Calculated properties

DFT (r2SCAN) run on rhombohedral Cd₂Hg₂STe₃ (112̄0) (space group R3m), slab thickness = 11.2 Å finished: E_vac − E_CBM = 4.50 eV
DFT (r2SCAN) run on In4AlN2As3 (space group R3m), (11-20) surface, 3.9 Å film finished: E_vac − E_CBM = 3.47 eV